Crystal & Case & Method & Remark & (0/-1) charge transition level above the VBM of amorphous Si$_{3}$N$_{4}$ [eV] \\
\hline
a Si dangling bond (backed by three N) near the interface of SiO2 on Si3N4 & 6.8 Å into the amorphous Si3N4 from interface 1 & HSE06 hybrid DFT & one site in one model; a metastable level; a nearby site is lower; a lower state of another sort isn't counted; this method missed its lab check & 3.26 \\